| Compound | Symmetry | System | Theory | Remark | Energy relative to the P4/mmm ordering [meV per atom] |
|---|---|---|---|---|---|
| Ag4HfSc3 | I4/mmm, no. 139 | ordering with I4/mmm symmetry, 42% of pairs unlike | AM05 | doubtful: it includes the strain energy of another functional's geometry | 3.379 |